DFT results

We ran DFT (LDA) on monoclinic Cu3AlGa2S6 in C2/m, No. 12 (remark: doubtful) and found that its average electron effective mass is 0.31 m_e.

We ran HISS on rhombohedral Mg2Pb3S3Se2 in R-3m, No. 166 and found that its average electron effective mass is 0.30 m_e.

We ran DFT-r2SCAN on tetragonal BeCd3Se4 in I-42m, No. 121 and found that its average electron effective mass is 0.13 m_e.

When monoclinic Hf2ZrS2Se4 in C2/m, No. 12 is calculated with mBJ (remark: doubtful), the average electron effective mass is 0.60 m_e.

When NaAgLiRhH6 in P3m1 is calculated with DFT (LDA), the average electron effective mass is 0.52 m_e.

We ran DFT (LDA) on Al6As5Sb in P3m1 and found that its average electron effective mass is 0.15 m_e.

We ran r2SCAN+D4 on Ca2OTe in P4/nmm and found that its average electron effective mass is 0.35 m_e.

When monoclinic In3Ga3Sb2As4 in Cm, No. 8 is calculated with HSE12, the average electron effective mass is 0.04 m_e.

When triclinic LaY5Sc2O12 in P1, No. 1 is calculated with DFT (LDA), the average electron effective mass is 0.57 m_e.

When SrLa2TiO6 in R-3 is calculated with DFT-r2SCAN (remark: doubtful), the average electron effective mass is 2.00 m_e.

When rhombohedral MgSc2ZrO6 in R3, No. 146 is calculated with MGGAC, the average electron effective mass is 2.00 m_e.

We ran HISS on trigonal SrInGeH in P3m1, No. 156 and found that its average electron effective mass is 0.25 m_e.

We ran BEEF-vdW on tetragonal Mg3Zn3S4Se2 in P4mm, No. 99 and found that its average electron effective mass is 0.28 m_e.

When Li2Ag2TiS4 in I-42m is calculated with DFT-PBEsol (remark: doubtful), the average electron effective mass is 0.67 m_e.

When trigonal BaPBiO6 in P312, No. 149 is calculated with MS-PBEl, the average electron effective mass is 0.50 m_e.

When trigonal LiCaYF6 in P3, No. 143 is calculated with DFT-HSE06, the average electron effective mass is 0.65 m_e.

When tetragonal HfZrN2O in I4mm, No. 107 is calculated with DFT-PBEsol (remark: doubtful), the average electron effective mass is 0.32 m_e.

When monoclinic Sr2ThLi2Se5 in C2/m, No. 12 is calculated with DFT-HSE06, the average electron effective mass is 0.50 m_e.

We ran r2SCAN+D3(BJ) on Ga2Al2TeSe5 in Cm and found that its average electron effective mass is 0.40 m_e.

We ran DFT-PBEsol on Cs2SICl3Br2 in Fmm2 and found that its average electron effective mass is 0.47 m_e.

We ran DFT-r2SCAN on Cu4Zn2Si2SeS7 in Pm and found that its average electron effective mass is 0.24 m_e.

We ran DFT-HSE06 on K2ZrF6 in P-31m and found that its average electron effective mass is 0.71 m_e.

We ran TASK on trigonal Cs3FI2 in P-3m1, No. 164 and found that its average electron effective mass is 0.62 m_e.

We ran optPBE-vdW on trigonal RbSrBiBr6 in P312, No. 149 and found that its average electron effective mass is 0.97 m_e.

When Rb2SnCl2Br4 in C2/m is calculated with DFT-r2SCAN, the average electron effective mass is 0.46 m_e.

When rhombohedral Y2TeH4 in R-3m, No. 166 is calculated with AM05 (remark: doubtful), the average electron effective mass is 0.56 m_e.

We ran mBJ on monoclinic LiPbCl3 in Pm, No. 6 and found that its average electron effective mass is 1.14 m_e.

When triclinic HfS2Br2 in P-1, No. 2 is calculated with DFT (LDA), the average electron effective mass is 2.09 m_e.

When orthorhombic BaAl2S2Se2 in Cccm, No. 66 is calculated with rMGGAC (remark: doubtful), the average electron effective mass is 0.67 m_e.

We ran optB88-vdW on triclinic Zn2GeSiSb3P in P1, No. 1 (remark: doubtful: the gap is so narrow that the bands may be inverted) and found that its average electron effective mass is 0.14 m_e.

When trigonal LiAg2Al3Te6 in P31m, No. 157 is calculated with DFT-r2SCAN, the average electron effective mass is 0.27 m_e.

When HgInPSe in R3m is calculated with DFT-r2SCAN (remark: doubtful: the gap is so narrow that the bands may be inverted), the average electron effective mass is 0.03 m_e.